{"compound": "bare GaAs(111)A-(2×2)", "system": "reaction Sb(CH3)3(g) → Sb(CH3)2* + CH3* (dissociative adsorption; Sb(CH3)2 goes to the Ga atom and CH3 to the As atom) at two bonded surface atoms (bare Ga and bare As), cell cross-section 1.66 nm² parallel to the surface", "method": "r²SCAN+rVV10", "remark": "a structure isn't fully relaxed", "zero-point correction to E_a from the adsorbed state [eV]": -0.07, "zero-point energy correction to the transition-state energy relative to the separated reactants [eV]": -0.03}
{"compound": "amorphous In-Ga-Zn oxide (In:Ga:Zn = 2:2:1)", "system": "O atom (neighbours Ga at 1.95 Å (which has 5 O), Ga at 2.05 Å (5 O), In at 2.19 Å (5 O), In at 2.29 Å (6 O)), defect-free, quenched sample 7, 1 eV broadening, energy scale calibrated to ZnO's measured peak", "method": "r²SCAN with half a core hole", "remark": "such values missed their lab check; a learned potential made the glass", "O K-edge absorption onset at a cross section of 0.25 Mb [eV]": 532.17, "absorption-weighted mean photon energy ⟨E⟩ at the O K edge from 528 to 548 eV [eV]": 538.91, "X-ray absorption peak energy E_p (O K edge, 1st of 3 peaks) [eV]": 534.9, "position of the 2nd of 3 oxygen K-edge absorption peaks [eV]": 537.8, "O K-edge XANES peak position (peak 3 of 3) [eV]": 541.9}
{"compound": "gallium nitride (GaN)", "system": "Mo interstitial defect, charge +2, spin 1, about Cs symmetry, nucleus: Ga with 4 N at 1.83 to 2.06 Å and 1 Mo at 2.43 Å, 2.43 Å from the atom with the most spin, mean of 2 alike", "method": "HSE", "remark": "the isotropic part lacks core polarization", "principal value of A(⁶⁹Ga) closest to zero [MHz]": -21.8, "⁶⁹Ga principal hyperfine coupling constant (second largest in magnitude) [MHz]": -34.6, "principal value of A(⁶⁹Ga) with the greatest magnitude [MHz]": -35.2}
{"compound": "amorphous In-Zn oxide (In:Zn = 2:1)", "system": "O atom (of a hydroxyl; neighbours Zn at 2.09 Å (which has 3 O), In at 2.33 Å (6 O), In at 2.35 Å (6 O); H at 0.982 Å; 0.98 Å from the defect) at interstitial H (charge -1; as a hydroxyl; nearest metals Zn at 2.4 Å, Zn at 2.6 Å, In at 2.7 Å, In at 2.8 Å and In at 2.8 Å)", "method": "r²SCAN", "remark": "such values missed their lab check; a learned potential made the glass; it may ionize in a larger cell; metals trap two of the electrons, and in HSE06 such forms are almost never as stable as charge +1", "oxygen-17 quadrupolar coupling C_Q [MHz]": -5.12, "quadrupolar asymmetry": 0.36}
{"compound": "hydroxylated (0001) slab of hexagonal La2O3 (OH coverage: 10.0 nm⁻²)", "system": "Si atom (in SiH2; bonded to 2 H, and to 2 O of the surface) of reacted SiH2Cl2 (split into SiH2 (on O) and 2 × Cl (on La)), adsorbed at a surface density of 0.83 × 10¹⁴ per cm²", "method": "r²SCAN+rVV10", "remark": "one of several forms of this termination; the surface is metastable, as it has a lower form; other products may be lower", "Si–H bond length [Å]": 1.48, "distance from adsorbate Si to the bonded surface O atom [Å]": 1.66, "height along the surface normal, measured from the adsorbate-free slab's topmost heavy atom [Å]": 1.3}
{"compound": "gas-phase oxidative addition of H2O to Mo(C6H6)(CO)2 to form MoH(C6H6)(OH)(CO)2", "method": "ωB97X-D3(BJ)", "singlet TS entropy relative to isolated reactants (T = 298 K, p = 1 bar) [J/(mol K)]": -144.4, "zero-point vibrational energy contribution to the enthalpy of activation from separated reactants along the singlet path [kJ/mol]": -3.8}
{"compound": "In-on-Hf substitutional defect near the amorphous HfO2/amorphous In2O3 heterointerface", "system": "5.4 Å from interface 1 in a-HfO2, coordinated by 7 O", "method": "HSE", "remark": "one site in one model; a metastable level; includes a wider rearrangement of the stack; involves a charge at which the stack's own anions bond to each other; this method missed its lab check; includes rebonding", "configuration coordinate displacement ΔQ for the +1/0 transition [amu^½ Å]": 22.5}
{"compound": "an O vacancy with 2 N in place of 2 O beside it near the interface of amorphous SiO2 on amorphous InGaZnO4", "system": "3.3 Å into the amorphous InGaZnO4 from interface 1", "method": "HSE", "remark": "one site in one model; this method missed its lab check", "isotropic HFCC (14N) of the atom with the largest spin population, charge state +1 [MHz]": 28.6}
{"compound": "aluminum (110) (clean starting surface, added bromine coverage 6.7 nm⁻²)", "system": "recoil ejection of AlBr from the surface, outward normal recoil on the AlBr moiety as a whole, bridging ligands shared with neighbours included, surface coordination 7 Al-Al/1 Al-Br/1 Br-Al, Al 2.24 Å down from the highest atom, 0.90 nm² surface cell, 0 K, 3.651 eV, one trajectory", "method": "r²SCAN molecular dynamics", "restoring force on AlBr at 22.71 fs [eV/Å]": 2.26, "restoring force on AlBr at 46.06 fs [eV/Å]": 1.07, "restoring force on AlBr at 71.76 fs [eV/Å]": -0.20, "restoring force on AlBr at 102.48 fs [eV/Å]": 0.47, "restoring force on AlBr at 129.75 fs [eV/Å]": 0.47, "restoring force on AlBr at 160.92 fs [eV/Å]": 0.81}
{"compound": "diffusion of the pair of substitutional P and a vacancy on Al sites along the coincidence interface of Al3Sc(111) with Ti-terminated TiN(111)", "system": "matched at 1:4 surface cells, rotated by 0°, TiN strained by -3.4% and -3.4%", "method": "GGA-PBEsol", "remark": "the same calculation in r2SCAN missed its lab check; an idealized interface", "defect formation energy at the boundary minus that of the same defect in bulk Al3Sc [eV]": -0.54}
{"compound": "reaction IrCl(CO)3* → IrCl(CO)2* + CO* on Si-terminated IrSi(011) (axes b < a < c) precovered with 3.8 N(CH3)2 per nm²", "system": "1.57 nm² of surface per periodic cell", "method": "RPBE//rev-vdW-DF2", "remark": "the saddle has no imaginary mode on a rigid slab; any barrier to entering the layer is left out; the top lies below the separated reactants or products", "transition-state energy referenced to the vapor-phase reactant [eV]": 0.44}
{"compound": "SiH3Cl adsorbed on Si-terminated TaSi2(10-12) precovered with 7.9 Br per nm²", "system": "1.53 nm² of surface per periodic cell", "method": "rev-vdW-DF2", "remark": "the surface itself rearranges; an adsorbed state may be short-lived; the layer has a lower arrangement that the search missed; may include a further rebuilding of the surface", "Si–H bond length in the adsorbate [Å]": 1.49, "Si–Cl bond length in the adsorbate [Å]": 2.08}
{"compound": "hydroxylated α-Al2O3(0001), with 5.1 terminal OH and 5.1 bridging OH per nm²", "system": "reaction O-H* + MgCp2 → O-Mg(C5H5)* + CpH (first ligand exchange), calculated in a cell of 1.37 square nanometers", "method": "HSE06-D3(BJ)//r²SCAN+rVV10", "remark": "not checked against measurements", "energy of the separated products relative to the separated reactants for the best site identified [eV]": -1.91}
{"compound": "hydroxylated m-ZrO2(-111) at a bridging OH coverage of 4.5 nm⁻²", "system": "C atom (in C6H16HfN2; bonded to 3 H and C; one of 2 alike) of the adsorbed product of the step O-H* + O-Hf(NEtMe)3* → (O)2Hf(NEtMe)2* + HNEtMe (earlier: Hf(NEtMe)4 binds at O-H and loses NEtMe as HNEtMe), adsorbed at a surface density of 0.75 × 10¹⁴ per cm²", "method": "r²SCAN ΔSCF on r²SCAN+rVV10 geometries", "remark": "not checked against measurements; the product may have lower forms", "C 1s binding energy shift relative to C bonded to 3 H and one C in gas-phase Hf(NEtMe)4 [eV]": -0.59, "carbon 1s initial-state core-level shift relative to C bonded to 3 H and C in gaseous Hf(NEtMe)4 [eV]": 0.11, "final-state relaxation contribution to the C 1s BE shift with respect to the C atom bonded to 3 H and C in the gas-phase tetrakis(ethylmethylamido)hafnium molecule [eV]": -0.70}
{"compound": "amorphous multicomponent oxide with In, Ga and Zn cations in a mole ratio of 5:1:6", "system": "O atom (bonded to 1 In and 3 Zn; 3.08 Å from the defect) at an O vacancy with one H 3.7 Å away (charge -1; as H on metal; the missing O was bonded to 2 In and 2 Zn; the metals nearest to the vacant site are Zn at 1.8 Å, In at 2.0 Å, Zn at 2.3 Å, In at 2.7 Å and In at 3.4 Å)", "method": "r²SCAN", "remark": "not checked against measurements; a learned potential made the glass; it may ionize in a larger cell; metals trap two of the electrons, and in HSE06 such forms are almost never as stable as charge +1; without the cell's charged background, about 0.2 eV higher per unit of positive charge; with the core hole its sign may differ", "initial-state O 1s core-level binding energy shift relative to the O average in the defect-free film [eV]": 0.20, "initial-state oxygen 1s core-electron binding energy minus that of the same atom without the defect [eV]": -0.08}
{"compound": "[Bi(C2H3N3)2(H2O)6]³⁺ dissolved in water", "system": "square antiprismatic, singlet, ligand bound by 2 ring N, protonated at ring N ×2; ligand, in any protonation state: 1,2,4-triazole", "method": "ωB97M-V/SMD//B3LYP-D4 with no outer waters", "IAO charge on Bi [e]": 1.76, "mean intrinsic atomic orbital charge per 1,2,4-triazole ligand [e]": 0.30, "mean IAO charge of the aqua ligands [e]": 0.11, "IAO charge on the most positive H [e]": 0.429}
{"compound": "Zn2SnO4 (P4122) doped to 1.5×10²¹ cm⁻³ with Mo on the Zn sublattice (6.25% of sites)", "system": "neutral dopant in a periodic supercell, site coordinated by 6 O, undoped r2SCAN lattice parameters, without SOC", "method": "HSE06 on r²SCAN geometries", "remark": "this method missed its lab check", "theoretical ΔE_g (undoped host, same electron density, jellium background) [eV]": -0.165, "increase in the absorption threshold energy on adding the same number of electrons to the undoped host in jellium [eV]": 1.274, "electron optical effective mass (undoped host, same electron concentration, jellium background) [m0]": 0.440, "unscreened plasma energy ħω_p of the undoped host at the same electron density in jellium [eV]": 2.20}
{"compound": "beta-Si3N4", "space_group": "P63/m", "system": "vacancy of N next to interstitial H, on the N site with 3 Si neighbours at a mean 1.73 Å, net spin 0 μB at charge 0 and 1 μB at charge -1, in a metastable form at charge -1", "method": "HSE06 + one-dimensional multiphonon theory", "remark": "one charge is never the lowest (negative U); from an extrapolated curve; such values missed their lab check badly, and real capture can be far faster", "electron-capture cross section of the 0 charge state at room temperature, direct multiphonon process [cm²]": 4.8e-16, "electron-capture cross section of the 0 charge state at 150 K, direct multiphonon process [cm²]": 6.6e-16, "electron-capture cross section of the 0 charge state at 450 K, direct multiphonon process [cm²]": 4e-16, "C_n (300 K, direct multiphonon capture, defect charge q = 0 before capture) [cm³/s]": 6.7e-09, "apparent activation energy for thermally activated electron capture, from σ_n(T) near 300 K, capture at charge 0 [eV]": -0.01}
{"compound": "the reaction Rh(MeCp)(chd)(g) + 33/4 CH3OH(g) → Rh(s) + 33/4 CO(g) + 12 CH4(g)", "system": "chd: 1,3-cyclohexadiene", "method": "rev-vdW-DF2", "remark": "this method missed its lab check, putting depositions too far uphill", "reaction energy (electronic) [eV]": -0.06, "Gibbs reaction energy at 200 °C, all gases at 1 bar each [eV]": -8.62, "Gibbs reaction energy at 300 °C, all gases at 1 bar each [eV]": -10.15, "Gibbs reaction energy at 400 °C, all gases at 1 bar each [eV]": -11.67}
{"compound": "amorphous In-Ga-Zn oxide (In:Ga:Zn = 2:1:3)", "system": "O atom (bonded to 1 In and 2 Zn; 3.08 Å from the defect) at an O vacancy with one H 3.7 Å away (charge +1; as H on metal; the missing O was bonded to 3 In and 2 Zn; the metals nearest to the vacant site are Zn at 2.2 Å, In at 2.2 Å, In at 2.3 Å, In at 2.5 Å and Zn at 2.5 Å)", "method": "HSE06 on r²SCAN geometries", "remark": "such values missed their lab check; a learned potential made the glass", "oxygen-17 quadrupolar coupling C_Q [MHz]": 3.39}
{"compound": "H-Si(110) surface with each top Si atom singly terminated", "system": "etch step (*Si)(*SiH)2Si• + COF2(g) → (*Si)(*SiH)2SiF + COF(g) (the dangling bond taking F from COF2), computational cell spanning 1.25 nm² in the surface plane", "method": "HSE06-D3(BJ)//r²SCAN+rVV10 with a CCSD(T) cluster correction", "remark": "not checked against measurements", "adsorption energy ΔE_ads of the unreacted species (more negative = more strongly bound) [eV]": -0.17, "reaction energy from separated reactants to separated products [eV]": -0.57, "energy of the adsorbed products relative to the separated reactants [eV]": -0.73, "E_des of the gaseous product [eV]": 0.16}
{"compound": "WC", "space_group": "P-6m2", "system": "interstitial N, N takes a site of C and pushes that atom out, under 1 bar of N2, if no compound forms", "method": "r²SCAN", "remark": "not checked against measurements", "log₁₀ solubility of N (N/host atomic ratio) at 100 °C": -57.8, "log₁₀ solubility of N (N/host atomic ratio) at 400 °C": -34.3, "log₁₀ solubility of N (N/host atomic ratio) at 800 °C": -23.3}
{"compound": "a-In-Zn-O (cation ratio In:Zn = 1:1)", "system": "Zn atom (bonded to 4 O at 1.92 to 2.07 Å), defect-free quenched configuration #5", "method": "HSE06 on r²SCAN geometries", "remark": "such values missed their lab check; a learned potential made the glass; the sign means little, as η is near 1", "QCC C_Q for Zn-67 [MHz]": -18.6}
{"compound": "amorphous multicomponent oxide with In, Ga and Zn cations in a mole ratio of 4:2:3", "system": "O atom (bonded to 1 In and 2 Ga; 2.62 Å from the defect) at an O vacancy with one H 2.2 Å away (charge -1; as H on metal; the missing O was bonded to 2 In and 2 Ga; the metals nearest to the vacant site are In at 1.5 Å, Zn at 1.7 Å, In at 2.3 Å, Ga at 2.8 Å and Ga at 3.7 Å)", "method": "LAK on r²SCAN geometries", "remark": "such values missed their lab check; a learned potential made the glass; metals trap two of the electrons, and in HSE06 such forms are almost never as stable as charge +1; the sign means little, as η is near 1", "oxygen-17 quadrupolar coupling C_Q [MHz]": -3.88}
{"compound": "a-Si:H with 10 at.% H (H12Si108 model)", "system": "reaction Si-H + NH3 → Si-NH2 + H2 of one molecule with one Si-H bond, at one 1.51 Å bond picked for a low product, with the attacked Si bonded to 1 H and 3 Si, and the leaving H to 1 Si, before the molecule comes", "method": "r²SCAN+rVV10", "remark": "a learned potential made the glass", "atoms-in-molecules (AIM) charge on the Si undergoing attack [e]": 0.36, "Bader charge of the leaving hydrogen [e]": -0.63}
{"compound": "dissociation of adsorbed CH3CH(CH3)OH into adsorbed CH3C(CH3)OH and H on CH2CHCH2-precovered Mo(110) (2.7 CH2CHCH2 per nm²)", "system": "1.12 nm² of surface per periodic cell", "method": "harmonic transition-state theory on RPBE//rev-vdW-DF2", "remark": "may be too fast, as any rise to the separated fragments isn't counted; the reactant is unbound in this method, so this means little", "log10 k_fwd (s⁻¹) at 200 °C": -1.3, "log10 k_fwd (s⁻¹) at 300 °C": 1.2, "log10 k_fwd (s⁻¹) at 400 °C": 3.0}
{"compound": "Ru at the Σ3 (111)[1-10] symmetric tilt grain boundary in bcc W", "system": "substituting for W, 1.44 solute atoms per nm²", "method": "r²SCAN + Landauer transport", "remark": "this method missed its lab check on pure metals' clean boundaries; may not be converged", "impurity-induced excess boundary resistance (resistance × area) [fΩ m²]": 0.020, "RA [fΩ m²]": 1.49, "1 − T̄ (T̄ = mean electron transmission probability) [%]": 55.8, "ballistic Landauer conductance per unit area [×10¹⁵ S/m²]": 0.3738}
{"compound": "S diffusing outward at the Ti(0001) surface", "system": "S coverage 1.9 nm⁻², lowest-energy subsurface site (depth ≤ 2.15 Å) → lowest-energy adsorption site", "method": "BEEF-vdW on rescaled rev-vdW-DF2 geometries", "remark": "not checked against measurements; magnetic, but relaxed without spin; a whole plane shifted sideways, so it may depend on the slab's size", "energy barrier for the entire pathway, neglecting zero-point vibrational energy [eV]": 0.18}
{"compound": "4H-silicon carbide", "system": "complex of Be replacing Si and S replacing C, ground-state structure at each charge state q", "method": "HSE", "remark": "not checked against measurements", "change in defect formation energy at -1.5% volumetric strain under hydrostatic deformation, charge state 0 [meV]": 143, "change in defect formation energy at +1.5% volumetric strain under hydrostatic deformation, charge state 0 [meV]": -143, "change in defect formation energy at -2% biaxial strain in the (001) plane for charge state 0 [meV]": 334, "change in defect formation energy at +2% biaxial strain in the (001) plane for charge state 0 [meV]": -350, "strain-induced shift in formation energy for the lowest-energy defect orientation, uniaxial stress along [100], -1% strain, q = 0 [meV]": 64, "strain-induced shift in formation energy for the lowest-energy defect orientation, uniaxial stress along [100], +1% strain, q = 0 [meV]": -75}
{"compound": "amorphous multicomponent oxide with In, Ga and Zn cations in a mole ratio of 4:1:1", "system": "Ga atom (with a share of the trapped electrons; neighbours O at 1.91, 1.92 and 1.95 Å; nearest metal In at 2.82 Å; 2.52 Å from the defect) at an O vacancy holding one H (charge -1; as H on metal; the missing O was bonded to 2 In, 1 Ga and 1 Zn; nearest metals Zn at 2.0 Å, In at 2.2 Å, In at 2.3 Å, Ga at 2.5 Å and Ga at 3.3 Å)", "method": "r²SCAN", "remark": "not checked against measurements; a learned potential made the glass; it may ionize in a larger cell; metals trap two of the electrons, and in HSE06 such forms are almost never as stable as charge +1; without the cell's charged background, about 0.2 eV higher per unit of positive charge; with the core hole its sign may differ", "initial-state Ga 1s core-level binding energy shift relative to the Ga average in the defect-free film [eV]": 0.03, "initial-state gallium 1s core-electron binding energy minus that of the same atom without the defect [eV]": 0.10}
{"compound": "the aqueous equilibrium [Mg(C2O4)(H2O)4] ⇌ [Mg(C2O4)(OH)(H2O)3]⁻ + H⁺", "system": "ligand, in any protonation state: oxalate", "method": "ωB97M-V/SMD//B3LYP-D4 with no outer waters and a literature proton hydration energy", "remark": "this method missed its lab check; the method's mean absolute error on like measurements is 4.1 log units", "acid dissociation exponent at 25 °C": 13.9, "Δ_rG° at 25 °C [kJ/mol]": 79.2}
{"compound": "Ge(100)-(2×1):H (one H on each dimer atom) after adsorbing 2.3 HCl per nm²", "system": "simulation cell with a 1.28 nm² cross-section parallel to the surface", "method": "r²SCAN+rVV10", "remark": "a rebuilt layer, which a real surface needn't reach; from a provisional projection", "average back-bond ICOHP to Ge before surface modification (bonds that stay intact, surface Ge that receives 1 added Cl) [eV]": -5.16, "average back-bond ICOHP to Ge after surface modification (unbroken bonds, surface Ge with 1 added Cl) [eV]": -5.28}